Calculated properties

## second transition state in the aqueous cleavage of the Sc-N bond of ScF2(H2O)-NHSc(OH)2(H2O) (a cluster model of ScN) by H2O2 (keeping its O-O bond), 3 further explicit waters, etchant at 1 mol/L, a path on which the metal first binds the new group; at this point: Sc-N breaks and H transfer
ωB97M-V/SMD//B3LYP-D4 results
Sc-N Wiberg bond order (bond to the leaving group): 0.13
intrinsic atomic orbital charge on the central Sc: 1.47 e
intrinsic atomic orbital charge on the leaving N: -0.99 e

## TS2 (aqueous Sc–N cleavage by HF2⁻, ScCl2(H2O)-NHSc(OH)2(H2O) cluster model of ScN), 3 further explicit waters, etchant at 1 mol/L, a path on which the metal first binds the new group; at this point: Sc-F forms
ωB97M-V/SMD//B3LYP-D4 results
Sc-N Wiberg bond order (bond to the leaving group): 0.53
intrinsic atomic orbital charge on the central Sc: 1.24 e
intrinsic atomic orbital charge on the leaving N: -1.00 e
Sc-F Wiberg bond order (forming bond): 0.08

## the first transition state in the aqueous cleavage of the Sc-N bond of ScF2(H2O)-NHSc(OH)2(H2O) (a cluster model of ScN) by HF with H3O⁺, 3 further explicit waters, etchant at 1 mol/L, its parts already together, a path on which the metal first binds the new group; at this point: Sc-F forms
ωB97M-V/SMD//B3LYP-D4 results
Sc-N Wiberg bond order (bond to the leaving group): 0.49
intrinsic atomic orbital charge on the central Sc: 1.50 e
intrinsic atomic orbital charge on the leaving N: -1.00 e
Sc-F Wiberg bond order (forming bond): 0.07